Computed values

compound; space group; system; functional; result
CaGe2P2; R-3m, no. 166; -0.8% biaxial strain in the (0001) plane; PET-MAD-S 1.6 (machine-learned potential); "energy relative to the unstrained cell 0.903 meV/atom; mean in-plane stress, positive in tension -0.933 GPa"
Ti4TaGe5; P4/mmm, no. 123; -; LDA; formation energy -0.40 eV/atom